DFT results

When intermetallic Li$_{3}$MgBi$_{2}$ in I$\bar{4}$2d, no. 122 is calculated with DFT (r2SCAN), the volume is 24.2 Å^3/atom.